Calculated properties

formula; symmetry; case; theory; remark; result
InAuO; Cmme; -; PBE; without LO-TO splitting; top zone-centre optical mode 519 cm^-1
Ba₂TiZrO₆; P4/mmm; at 1.5 GPa; PBEsol; -; V/N 13.5 Å³ per atom
Li₅In₄; P3̄m1; -; PBEsol; -; theoretical band gap 0.00 eV
PtNi₂; I4/mmm; -; PBE; -; "a 2.682 Å; c lattice constant 10.53 Å; mass density 13.70 g cm⁻³; mean distance to the closest neighbouring atom 2.530 Å; shortest Ni nearest-neighbour distance 2.474 Å; largest Ni–ligand distance in the first coordination shell 2.682 Å"